formula; case; theory; remark; result
reaction Al(C2H5)(acac)* → Al(C2H5)* + acac* on Al-terminated RuAl(100); acac: acetylacetonate; harmonic transition-state theory on rev-vdW-DF2; "this method missed its lab check on barriers; only an estimate, as no saddle converged"; "decadic logarithm of the forward rate coefficient in s⁻¹ at 200 °C -8.7; decadic logarithm of the forward rate coefficient in s⁻¹ at 300 °C -4.4; decadic logarithm of the forward rate coefficient in s⁻¹ at 400 °C -1.3; log10 of the reverse rate constant in s⁻¹ at 300 °C, per site at unit coverages 11.2"
elementary step Mo(PF₂)(PF₃)* + * → Mo(PF₂)* + PF₃* on Mo(110); -; harmonic transition-state theory on rev-vdW-DF2; "this method missed its lab check on barriers; no saddle was found on the path"; "decadic logarithm of the forward rate coefficient in s⁻¹ at 200 °C 8.5; decadic logarithm of the forward rate coefficient in s⁻¹ at 300 °C 9.4; decadic logarithm of the forward rate coefficient in s⁻¹ at 400 °C 10.1; log10 of the reverse rate constant in s⁻¹ at 300 °C, per site at unit coverages 12.5"
H-transfer step from adsorbed CH₂CH to the Ir(211) surface, CH₂CH* → C₂H₂* + H*; -; harmonic transition-state theory on RPBE//rev-vdW-DF2; -; "decadic logarithm of the forward rate coefficient in s⁻¹ at 200 °C 5.1; decadic logarithm of the forward rate coefficient in s⁻¹ at 300 °C 6.4; decadic logarithm of the forward rate coefficient in s⁻¹ at 400 °C 7.4; log10 of the reverse rate constant in s⁻¹ at 300 °C, per site at unit coverages 5.2"
dissociation step *AlH(CH₃)₂I → *AlH(CH₃)I + *CH₃ on the Al-terminated (001) facet of theta-phase CuAl₂; -; harmonic transition-state theory on optB88-vdW//rev-vdW-DF2; the same calculation in rev-vdW-DF2 missed its lab check on barriers; "decadic logarithm of the forward rate coefficient in s⁻¹ at 200 °C 4.0; decadic logarithm of the forward rate coefficient in s⁻¹ at 300 °C 5.3; decadic logarithm of the forward rate coefficient in s⁻¹ at 400 °C 6.2; log10 of the reverse rate constant in s⁻¹ at 300 °C, per site at unit coverages 3.9"
H-transfer step from adsorbed CH₂CHCCH₂ to the Ru(101̄5) surface, CH₂CHCCH₂* → CH₂CCHCH* + H*; -; harmonic transition-state theory on RPBE//rev-vdW-DF2; -; "decadic logarithm of the forward rate coefficient in s⁻¹ at 200 °C 8.4; decadic logarithm of the forward rate coefficient in s⁻¹ at 300 °C 9.2; decadic logarithm of the forward rate coefficient in s⁻¹ at 400 °C 9.8; log10 of the reverse rate constant in s⁻¹ at 300 °C, per site at unit coverages 6.7"
decomposition of surface-bound CNH₂ to NH₂* and a carbon adatom on Si-terminated C54 TiSi₂ (111); -; harmonic transition-state theory on RPBE//rev-vdW-DF2; -; "decadic logarithm of the forward rate coefficient in s⁻¹ at 200 °C 8.1; decadic logarithm of the forward rate coefficient in s⁻¹ at 300 °C 9.0; decadic logarithm of the forward rate coefficient in s⁻¹ at 400 °C 9.7"
surface reaction SiClOH_ads → SiOH_ads + Cl_ads on tetragonal MoSi₂(110) terminated by both Mo and Si atoms; -; harmonic transition-state theory on RPBE//rev-vdW-DF2; -; "decadic logarithm of the forward rate coefficient in s⁻¹ at 200 °C 10.7; decadic logarithm of the forward rate coefficient in s⁻¹ at 300 °C 11.0; decadic logarithm of the forward rate coefficient in s⁻¹ at 400 °C 11.2; log10 of the reverse rate constant in s⁻¹ at 300 °C, per site at unit coverages 9.7"
the reaction NH3* + O* → NH2* + OH* on N/Ti-terminated TiN(100); -; harmonic transition-state theory on r2SCAN+rVV10//rev-vdW-DF2; "the same calculation in rev-vdW-DF2 missed its lab check on barriers; a lower minimum lies just before the saddle; no saddle was found on the path"; "log10 of the forward reaction rate per site in s⁻¹ at unit coverages and 200 °C 12.7; log10 of the forward reaction rate per site in s⁻¹ at unit coverages and 300 °C 12.9; log10 of the forward reaction rate per site in s⁻¹ at unit coverages and 400 °C 13.0"
elementary step Al(CH₃CH(CH₂)CH₃)(acac)_ad → Al(acac)_ad + CH₃CH(CH₂)CH₃_ad on the Al/Rh-terminated (110) face of RhAl; acac: acetylacetonate; harmonic transition-state theory on optB88-vdW//rev-vdW-DF2; the same calculation in rev-vdW-DF2 missed its lab check on barriers; "decadic logarithm of the forward rate coefficient in s⁻¹ at 200 °C 4.2; decadic logarithm of the forward rate coefficient in s⁻¹ at 300 °C 6.1; decadic logarithm of the forward rate coefficient in s⁻¹ at 400 °C 7.4; log10 of the reverse rate constant in s⁻¹ at 300 °C, per site at unit coverages 6.3"
elementary step CHCHCCHCHC* + * → CHCCHCHC* + CH* on Co(0001); -; harmonic transition-state theory on optB88-vdW//rev-vdW-DF2; the same calculation in rev-vdW-DF2 missed its lab check on barriers; "decadic logarithm of the forward rate coefficient in s⁻¹ at 200 °C 3.7; decadic logarithm of the forward rate coefficient in s⁻¹ at 300 °C 5.4; decadic logarithm of the forward rate coefficient in s⁻¹ at 400 °C 6.6; log10 of the reverse rate constant in s⁻¹ at 300 °C, per site at unit coverages 2.5"
H-transfer step from adsorbed CHC to the Cu(111) surface, CHC* → C2* + H*; -; harmonic transition-state theory on r2SCAN+rVV10//rev-vdW-DF2; the same calculation in rev-vdW-DF2 missed its lab check on barriers; "decadic logarithm of the forward rate coefficient in s⁻¹ at 200 °C -0.6; decadic logarithm of the forward rate coefficient in s⁻¹ at 300 °C 1.8; decadic logarithm of the forward rate coefficient in s⁻¹ at 400 °C 3.5; log10 of the reverse rate constant in s⁻¹ at 300 °C, per site at unit coverages 5.0"
reaction Mo(C6H6)2* → Mo(cyclo[CCHCHCHCHCH])(C6H6)* + H* on Si-terminated Mo3Si(110); -; harmonic transition-state theory on rev-vdW-DF2; "this method missed its lab check on barriers; the barrier may be too low, as DFT didn't follow the whole path"; "decadic logarithm of the forward rate coefficient in s⁻¹ at 200 °C 6.7; decadic logarithm of the forward rate coefficient in s⁻¹ at 300 °C 7.7; decadic logarithm of the forward rate coefficient in s⁻¹ at 400 °C 8.4; log10 of the reverse rate constant in s⁻¹ at 300 °C, per site at unit coverages -5.1; log10 of the reactive sticking coefficient at 300 °C -0.7"